Calculations on the monoclinic WCoSr2O6(10-1) surface (O termination above O and O, from the bulk band edges) with r²SCAN+U yield an IP of 5.94 eV.